DFT results

When AlB7N8 (Imm2) is calculated with PET-OMAD-S (machine-learned potential) (remark: doubtful: it includes the strain energy of another functional's geometry), the formation energy from the elements is -1.1 eV atom⁻¹.